Calculated properties

- Sb-doped MgZnO2 (Pmc2₁), 12.5% Sb_Zn, 2.6×10²¹ cm⁻³, ordered alloy, periodic neutral dopants, undoped r2SCAN lattice parameters, site sym. m, w/o SOC: LAK on r2SCAN geometries (remark: not checked against measurements; the host is distorted throughout the cell; another form is close in energy, and other methods may prefer it) calculated E − E_VBM of the second-lowest majority-spin impurity band in the gap, band average 3.01 eV, calculated onset of the second-lowest majority-spin impurity band in the band gap above the VBM 2.76 eV, calculated upper edge of the second-lowest majority-spin in-gap impurity band relative to the VBM 3.16 eV, filling fraction of the second-lowest in-gap impurity band in the majority-spin channel 100 %, Sb projection of the second majority-spin impurity band up from the bottom of the gap 50 %, contribution of the neighbors of Sb to the second-lowest majority-spin impurity band in the gap 31 %
- cubic BN (F-43m) with Si on 6.25% of the N sites (5.3×10²¹ cm⁻³), periodic array of neutral dopants, at the undoped r2SCAN lattice, site symmetry -43m, no spin-orbit coupling: TASK on r2SCAN geometries (remark: not checked against measurements; another form is close in energy, and other methods may prefer it; its carriers are neither clearly free nor bound; the valence band edge is ill-defined) calculated E − E_VBM of the second-lowest majority-spin impurity band in the gap, band average 1.54 eV, calculated onset of the second-lowest majority-spin impurity band in the band gap above the VBM 1.05 eV, calculated upper edge of the second-lowest majority-spin in-gap impurity band relative to the VBM 2.01 eV, filling fraction of the second-lowest in-gap impurity band in the majority-spin channel 100 %, Si projection of the second majority-spin impurity band up from the bottom of the gap 26 %, contribution of the neighbors of Si to the second-lowest majority-spin impurity band in the gap 30 %